Simulation summary

According to r2SCAN, ThCr2Si2-type RbCo2Se2 has an avg. Bader vol. (Rb) of 25.9 Å^3, an avg. Bader vol. (Co) of 12.9 Å^3 and an avg. Bader vol. (Se) of 29.0 Å^3.
At the r2SCAN level, Ca3La2Pd4 (P21/c) shows an avg. Bader vol. (Ca) of 14.6 Å^3, an avg. Bader vol. (La) of 25.1 Å^3 and an avg. Bader vol. (Pd) of 33.1 Å^3.